First-principles data

* tetragonal YRh4Ge6 [I-42m, #121]: r²SCAN resistivity ρ at 300 K 65.0 μΩ cm